Within DFT (PBEsol), Pd$_2$PuSi$_2$ (I4/mmm) (remark: not the ground state) is found to have a V/N of 16.6 Å³ per atom.
The Zn$_{\mathrm{Al}}$ (q = 0) defect in AlZn$_3$ (I4/mmm) (32-atom cell, Zn-rich) was studied in hybrid DFT (HSE06) (remark: doubtful: it includes the strain energy of another functional's geometry), where its formation enthalpy equals 0.10 eV.
The Ag$_{\mathrm{Sn}}$ defect in SnCaBa$_2$Se$_4$ (P2/m) (1 in 4) was studied in DFT (PBEsol) (remark: doubtful), where its total spin moment per cell equals 0.000 μ_B and its largest local magnetic moment (spin contribution) equals 0.000 μ_B.
Within DFT-LDA, Au$_3$CuPd (Cm) is found to have a density of states N(E) averaged over approximately E$_F$ ± 0.4 eV of 0.340 states/eV per atom.
Within DFT (PBEsol), Mn$_2$KRbF$_6$ (I$\bar{4}$2m) (remark: not the ground state) is found to have a crystallographic density D$_x$ of 3.897 g/cc, a mean nearest-neighbour distance of 2.269 angstrom, a unit-cell edge length a of 5.943 angstrom, a unit-cell parameter c of 8.408 angstrom, an average distance d$_{avg}$ from K to the 12 nearest atoms of 2.972 angstrom and an average distance d$_{avg}$ from Rb to the 12 nearest atoms of 2.972 angstrom.
the Ru$_2$Zr$_3$Si$_4$ (010) surface (C2/m) (6.0 Å film) was studied in hybrid DFT (HSE06) (remark: doubtful: it includes the strain energy of another functional's geometry), where its surface energy γ equals 2.22 J m⁻².
Within hybrid DFT (HSE06), the Se$_{\mathrm{Cu}}$ defect in stannite-type HgCu$_2$GeS$_4$ (1 in 8) (remark: doubtful) is found to have a total spin moment per cell of 0.000 μ_B and a largest local magnetic moment (spin contribution) of 0.000 μ_B.
the GaSiO$_3$ (10$\bar{1}$1) surface (P$\bar{3}$1m) (10.1 Å film) was studied in DFT (PBEsol), where its surface energy γ equals 1.18 J m⁻².
Within DFT (PBEsol), Ni$_2$Co$_4$Fe (Cm) is found to have a V/N of 10.5 Å³ per atom.
Within DFT (r2SCAN), the W$_{\mathrm{Mo}}$ (q = 0) defect (14-fold site) in MoW (R3) (32-atom cell) is found to have a density of states N(E) averaged over approximately E$_F$ ± 0.4 eV of 0.478 states/eV per atom.
A (110) film of Rh$_2$NbCa (about 9 Å thick (on the ordered crystal's own axes)) was studied in HISS, where its WF equals 3.71 eV.
Al$_2$CuNiCo (P3m1) was studied in PET-OMat-S (machine-learned potential), where its lowest q = 0 optical phonon frequency ν$_{opt}$ (minus sign if imaginary) equals 136.0 cm⁻¹.